Calculated properties

PET-OMat-S (machine-learned potential) run on HgIn4P4S in R3m finished: V/N = 26.6 Å3/atom